| Compound | Symmetry | Case | Method | Remark | Result |
|---|---|---|---|---|---|
| ordered CdS₀.₅Se₀.₅ | Fddd, orthorhombic | - | GGA-PBEsol | doubtful: it relaxed to a cell whose proportions differ from the given one's by over 8% | density of states within about 0.4 eV of the Fermi level 0.265 states/eV per atom |
| ordered Hf₀.₅Zr₀.₅Ga | C2, monoclinic | biaxially strained by -4.5% in the (100) plane | r2SCAN meta-GGA | - | density of states within about 0.4 eV of the Fermi level 0.539 states/eV per atom; energy relative to the unstrained cell 70.09 meV/atom; mean in-plane stress, positive in tension -13.51 GPa |
| CdSb₂ | Pa3̄, cubic | - | HSE06 hybrid DFT | - | density of states within about 0.4 eV of the Fermi level 0.537 states/eV per atom |
| Ag₂Ca₃P₄Zn₂ | P3̄m1, trigonal | - | TPSS | - | density of states within about 0.4 eV of the Fermi level 0.091 states/eV per atom |